| formula | case | functional | remark | result |
|---|---|---|---|---|
| zircon (ZrSiO4) | Ta(Si) | r2SCAN with HSE06 band edges | a further charge may be stable; this method missed its lab check | highest stable charge state 1 e |
| amorphous Ga-Zn oxide (Ga:Zn = 1:1) | Ga atom (bonded to 4 O; to 5 O without the defect; 2.17 Å from the defect) at an O vacancy (charge +2; the missing O was bonded to 2 Ga and 2 Zn; nearest metals Ga at 2.2 Å, Zn at 2.4 Å, Zn at 2.5 Å, Ga at 2.6 Å and Ga at 3.2 Å) | r2SCAN meta-GGA | not checked against measurements; a learned potential made the glass; without the cell's charged background, about 0.2 eV higher per unit of positive charge; with the core hole its sign may differ | Ga 1s binding energy shift in the initial-state approximation, relative to the Ga mean in the pristine film -0.07 eV; change in the atom's initial-state Ga 1s binding energy on introducing the defect 0.51 eV |